HSE06 with spin-orbit coupling run on KLiS in P4/nmm finished: excess of the least direct gap over the band gap by HSE06 with spin-orbit coupling = 0.03 eV, narrowing of HSE06's band gap by spin-orbit coupling = 0.03 eV
HSE06 with spin-orbit coupling run on PbSe in Cmcm finished: excess of the least direct gap over the band gap by HSE06 with spin-orbit coupling = 0.01 eV, narrowing of HSE06's band gap by spin-orbit coupling = 0.45 eV
HSE06 with spin-orbit coupling run on CuAlTe2 in I-42d finished: excess of the least direct gap over the band gap by HSE06 with spin-orbit coupling = 0.00 eV, narrowing of HSE06's band gap by spin-orbit coupling = 0.22 eV
HSE06 with spin-orbit coupling run on beta-SnS in Cmcm finished: excess of the least direct gap over the band gap by HSE06 with spin-orbit coupling = 0.52 eV, narrowing of HSE06's band gap by spin-orbit coupling = 0.02 eV
HSE06 with spin-orbit coupling run on RuAl2 in I4/mmm finished: excess of the least direct gap over the band gap by HSE06 with spin-orbit coupling = 0.73 eV, narrowing of HSE06's band gap by spin-orbit coupling = -0.01 eV
HSE06 with spin-orbit coupling run on CuAu-ordered Ga2SbAs in P-4m2 finished: excess of the least direct gap over the band gap by HSE06 with spin-orbit coupling = 0.00 eV, narrowing of HSE06's band gap by spin-orbit coupling = 0.20 eV
HSE06 with spin-orbit coupling run on Ga4GeSb2Te in I-42m finished: excess of the least direct gap over the band gap by HSE06 with spin-orbit coupling = 0.00 eV, narrowing of HSE06's band gap by spin-orbit coupling = 0.22 eV
HSE06 with spin-orbit coupling run on Sr2ZnGe2O7 in P-421m finished: excess of the least direct gap over the band gap by HSE06 with spin-orbit coupling = 0.00 eV, narrowing of HSE06's band gap by spin-orbit coupling = 0.01 eV
HSE06 with spin-orbit coupling run on Ca2Hf7O16 in R-3 finished: excess of the least direct gap over the band gap by HSE06 with spin-orbit coupling = 0.03 eV, narrowing of HSE06's band gap by spin-orbit coupling = 0.00 eV
HSE06 with spin-orbit coupling run on Hg3P8 in P-3m1 finished: excess of the least direct gap over the band gap by HSE06 with spin-orbit coupling = 0.16 eV, narrowing of HSE06's band gap by spin-orbit coupling = 0.00 eV